Calculated properties

Crystal	Space group	Case	Method	Remark	Result
Sc3RuPt2	P-3m1	(10-10) surface, 15.8 Å film	hybrid DFT (HSE06)	-	average DOS within approximately ±0.2 eV of the Fermi level 0.428 states/eV per atom
SrCa2Au3	P4/mmm	(101) surface, 6.9 Å film	r2SCAN+SOC	-	average DOS within approximately ±0.2 eV of the Fermi level 0.494 states/eV per atom
tin sesquiselenide	R3̄m	two-dimensional crystal, 1L	mTASK	-	average DOS within approximately ±0.2 eV of the Fermi level 0.277 states/eV per atom
Ni2AgSn	Ama2	(100) surface, 4.4 Å film	DFT (LDA)	-	average DOS within approximately ±0.2 eV of the Fermi level 0.740 states/eV per atom
TaVC₂	-	thin (100)-oriented layer, ~13 Å thick, outermost V replaced by Nb	DFT-PBEsol	-	average DOS within approximately ±0.2 eV of the Fermi level 0.394 states/eV per atom
MoNb₂Zr(110) slab	P4/mmm	9.1 Å thick	r2SCAN+SOC	-	average DOS within approximately ±0.2 eV of the Fermi level 0.911 states/eV per atom
MoTi₂Mg(110) slab	P4/mmm	11.4 Å thick	optPBE-vdW	-	average DOS within approximately ±0.2 eV of the Fermi level 1.289 states/eV per atom
PdCo₂Sc₃(110) slab	P4/mmm	4.4 Å thick	DFT (r2SCAN)	-	average DOS within approximately ±0.2 eV of the Fermi level 0.849 states/eV per atom; spin polarization near the Fermi level -35.79 %; highest spin moment of any atom 1.343 Bohr magnetons
GaAu₂LaSi(100) slab	P4/nmm	10.8 Å thick	HISS	-	average DOS within approximately ±0.2 eV of the Fermi level 0.343 states/eV per atom
FeBa₃Sb₂O₆(101̄0) slab	P3̄m1	10.0 Å thick	DFT (r2SCAN)	not the ground state	average DOS within approximately ±0.2 eV of the Fermi level 0.261 states/eV per atom; highest spin moment of any atom 3.545 Bohr magnetons
PtSbSe	P213	(001) surface, 9.5 Å film	DFT (r2SCAN)	-	average DOS within approximately ±0.2 eV of the Fermi level 0.348 states/eV per atom
Sc₅GeS₄(001) slab	I4/m	10.4 Å thick	WC	-	average DOS within approximately ±0.2 eV of the Fermi level 0.410 states/eV per atom
FeNi(101) slab	I4₁/amd	12.5 Å thick	HSE12s	-	average DOS within approximately ±0.2 eV of the Fermi level 0.261 states/eV per atom; spin polarization near the Fermi level -24.39 %; highest spin moment of any atom 3.424 Bohr magnetons
Pd₂Te₃	-	thin (101̄0)-oriented layer, ~11 Å thick, outermost Te replaced by S	DFT-PBEsol	-	average DOS within approximately ±0.2 eV of the Fermi level 0.463 states/eV per atom
Pt₈Ta(001) slab	I4/mmm	3.9 Å thick	hybrid DFT (HSE06)	-	average DOS within approximately ±0.2 eV of the Fermi level 0.554 states/eV per atom
Al₅Ni₄Ti(110) slab	P4/mmm	6.0 Å thick	DFT (r2SCAN)	-	average DOS within approximately ±0.2 eV of the Fermi level 0.634 states/eV per atom
AgAuPdCa(100) slab	I4̄m2	8.3 Å thick	r2SCAN+D3(BJ)+SOC	-	average DOS within approximately ±0.2 eV of the Fermi level 0.417 states/eV per atom
TaTi₂Ge(110) slab	P4/mmm	9.4 Å thick	hybrid DFT (HSE06)	-	average DOS within approximately ±0.2 eV of the Fermi level 0.620 states/eV per atom
InPu(110) slab	P4/mmm	11.0 Å thick	PBEsol+SOC	-	average DOS within approximately ±0.2 eV of the Fermi level 2.706 states/eV per atom
ordered Hf₀.₂Ti₀.₈C	I4/m	-	r2SCAN+D3(BJ)+SOC	-	average DOS within approximately ±0.2 eV of the Fermi level 0.128 states/eV per atom
Cu₂YMg(110) slab	Fm3̄m	7.0 Å thick	r2SCAN+D3(BJ)+SOC	doubtful	average DOS within approximately ±0.2 eV of the Fermi level 0.582 states/eV per atom
TiNi2Cu	Pmmn	-	optPBE-vdW	-	average DOS within approximately ±0.2 eV of the Fermi level 0.546 states/eV per atom
MoTa₃(100) slab	I4/mmm	9.2 Å thick	DFT-PBEsol	-	average DOS within approximately ±0.2 eV of the Fermi level 1.078 states/eV per atom
Hf2VCN2	P3m1	(11-20) surface, 9.4 Å film	DFT (r2SCAN)	-	average DOS within approximately ±0.2 eV of the Fermi level 0.365 states/eV per atom
Pd₂PtHf	-	thin (100)-oriented layer, approximately 10 Å in thickness, {110}-oriented in the parent tetragonal frame, silver in place of the outermost palladium	DFT (r2SCAN)	-	average DOS within approximately ±0.2 eV of the Fermi level 0.483 states/eV per atom
Sn₄Ni₃Pt₂	P3m1	-	hybrid DFT (HSE06)	-	average DOS within approximately ±0.2 eV of the Fermi level 0.338 states/eV per atom
Pt₅Co(101̄0) slab	P6̄2m	16.4 Å thick	DFT-PBEsol	-	average DOS within approximately ±0.2 eV of the Fermi level 1.547 states/eV per atom; spin polarization near the Fermi level -25.90 %; highest spin moment of any atom 2.117 Bohr magnetons
SnInAg	F4̄3m	-	DFT-PBEsol	-	average DOS within approximately ±0.2 eV of the Fermi level 0.393 states/eV per atom; ⟨vF⟩ 11.72 10⁵ m/s; Voigt–Reuss–Hill shear modulus 13.82 GPa; modulus of elasticity (Hill average) 38.70 GPa; C11 81.13 GPa; C12 55.83 GPa
WTi2VC4	R3m	(11-20) surface, 7.5 Å film	r2SCAN+SOC	-	average DOS within approximately ±0.2 eV of the Fermi level 0.373 states/eV per atom
FeTi₄(100) slab	I4/m	7.1 Å thick	HISS	-	average DOS within approximately ±0.2 eV of the Fermi level 0.663 states/eV per atom
RuNiSi	Pnma	(100) surface, 8.2 Å film	v2-sregTM	-	average DOS within approximately ±0.2 eV of the Fermi level 1.032 states/eV per atom
BiMnO₄	Cmmm	-	DFT (r2SCAN)	-	average DOS within approximately ±0.2 eV of the Fermi level 0.190 states/eV per atom; spin polarization near the Fermi level 25.79 %; highest spin moment of any atom 3.096 Bohr magnetons